| crystal | space group | system | method | remark | energy relative to the P63/mmc phase [meV atom⁻¹] |
|---|---|---|---|---|---|
| TiGe | F-43m | - | WC | doubtful: it includes the strain energy of another functional's geometry | 624.4 |
| cubic SrTiO3 | - | - | PBE+rVV10L+U | doubtful: it includes the strain energy of another functional's geometry | -52.64 |
| R8 Ge | R-3 | - | r²SCAN | doubtful: it includes the strain energy of another functional's geometry | 170.0 |
| cubic BaH2 | No. 225 | - | r²SCAN | - | 20.55 |
| hexagonal GaS | No. 194 | starting from the NiAs-type structure | PBEsol+D3(BJ) | doubtful: it includes the strain energy of another functional's geometry | 130.3 |
| hexagonal SiC | No. 187 | - | PBE+D2 | doubtful: it includes the strain energy of another functional's geometry | 665.8 |
| orthorhombic CeNiSn | No. 62 | - | MACE-MPA-0 (machine-learned potential) | - | -60.45 |
| hexagonal InS | No. 194 | wurtzite input cell | r2SCAN+D3(BJ) | doubtful: it includes the strain energy of another functional's geometry | 273.9 |
| BN | Fmm2 | - | PET-OMat-S (machine-learned potential) | doubtful: it includes the strain energy of another functional's geometry | -6.93 |
| α-cristobalite SiO2 | - | - | MACE-MPA-0 (machine-learned potential) | - | -11.12 |
| cubic NiSb | No. 216 | - | r²SCAN | doubtful: it includes the strain energy of another functional's geometry | 465.3 |
| rock-salt ZnS | Fm-3m | - | PBE+D3(BJ) | - | -14.75 |